Calculated properties

Calculations on the (10-11) surface of RuCu2Al6 [P-3m1] (9.9 Å film) with DFT (r2SCAN) yield a surface energy per unit area of 1.63 J m⁻².
Calculations on a (010)-oriented monoclinic CdMgSe4Zn2 surface [No. 8] (8.2 Å slab) with DFT (r2SCAN) yield a surface energy per unit area of 0.41 J m⁻².
With hybrid DFT (HSE06), we obtain for a (100)-oriented tetragonal FH5Rb2Si surface [No. 107] (5.7 Å slab) a surface energy per unit area of 0.18 J m⁻².
Calculations on a (001)-oriented cubic HfSeTe surface [No. 216] (10.9 Å slab) with MS-PBEl (remark: doubtful: it includes the strain energy of another functional's geometry) yield a surface energy per unit area of 0.32 J m⁻².
With PET-OMat-S (machine-learned potential), we obtain for the (10-10) surface of IrCo4Pt [P-3m1] (9.0 Å film) a surface energy per unit area of 2.24 J m⁻².
With DFT-PBEsol, we obtain for the (101) surface of Fe2CoB2 [P4/mbm] (5.0 Å film) a surface energy per unit area of 3.22 J m⁻².
Calculations on a (10-10)-oriented hexagonal CoSe2Ti6 surface [No. 189] (17.8 Å slab) with DFT-PBEsol yield a surface energy per unit area of 1.55 J m⁻².
Calculations on a (010)-oriented orthorhombic Ag5Ba3 surface [No. 63] (11.6 Å slab) with hybrid DFT (HSE06) (remark: doubtful: it includes the strain energy of another functional's geometry) yield a surface energy per unit area of 0.38 J m⁻².
Calculations on the (110) surface of LiZrPtGa [F-43m] (4.4 Å film) with DFT (r2SCAN) yield a surface energy per unit area of 1.62 J m⁻².
Calculations on a (11-20)-oriented rhombohedral Ag3GeMg4 surface [No. 166] (7.0 Å slab) with SevenNet-l3i5 (machine-learned potential) yield a surface energy per unit area of 0.60 J m⁻².
With HISS, we obtain for a (110)-oriented cubic AlY2Zn surface [No. 225] (12.6 Å slab) (remark: doubtful: it includes the strain energy of another functional's geometry) a surface energy per unit area of 1.27 J m⁻².
With DFT (r2SCAN), we obtain for the (10-10) surface of Mg2Ir3Sb [P-3m1] (11.5 Å film) a surface energy per unit area of 1.59 J m⁻².
Calculations on the (110) surface of Au3InSb2 [I4/mmm] (5.6 Å film) with r2SCAN+SOC (remark: doubtful: it includes the strain energy of another functional's geometry) yield a surface energy per unit area of 0.51 J m⁻².
With r2SCAN+D3(BJ), we obtain for a (110)-oriented orthorhombic Ag7Al3 surface [No. 25] (9.4 Å slab) (remark: doubtful: it includes the strain energy of another functional's geometry) a surface energy per unit area of 1.12 J m⁻².
Calculations on a (010)-oriented orthorhombic CoPS surface [No. 31] (17.5 Å slab) with DFT (LDA) (remark: doubtful: it includes the strain energy of another functional's geometry) yield a surface energy per unit area of 1.96 J m⁻².
Calculations on a (100)-oriented tetragonal ordered Hg0.2Zn0.8Te surface [No. 119] (4.4 Å slab) with hybrid DFT (HSE06) yield a surface energy per unit area of 0.18 J m⁻².
Calculations on the (001) surface of CoS2 [Pa-3] (5.4 Å film) with CHGNet 0.3.0 (machine-learned potential) yield a surface energy per unit area of 0.47 J m⁻².
Calculations on a (11-20)-oriented rhombohedral CdInPSe surface [No. 160] (8.4 Å slab) with DFT (r2SCAN) yield a surface energy per unit area of 0.52 J m⁻².
Calculations on a (010)-oriented monoclinic BaBiGePt2 surface [No. 11] (4.7 Å slab) with PET-OMat-S (machine-learned potential) yield a surface energy per unit area of 0.44 J m⁻².
Calculations on a (11-20)-oriented rhombohedral Ag2Au2Mg3 surface [No. 166] (9.2 Å slab) with r2SCAN+SOC (remark: doubtful: it includes the strain energy of another functional's geometry) yield a surface energy per unit area of 0.95 J m⁻².
With EAM (force field), we obtain for the (11-20) surface of PtAg2Cu3 [R3m] (5.4 Å film) a surface energy per unit area of 1.59 J m⁻².
Calculations on a (010)-oriented monoclinic HfN6Y5 surface [No. 12] (15.2 Å slab) with DFT-PBEsol yield a surface energy per unit area of 2.23 J m⁻².
With DFT (r2SCAN), we obtain for the (001) surface of Ba4PtP [C2/c] (12.7 Å film) a surface energy per unit area of 0.30 J m⁻².
With DFT-PBEsol, we obtain for a (110)-oriented tetragonal In3Te surface [No. 123] (13.9 Å slab) a surface energy per unit area of 0.36 J m⁻².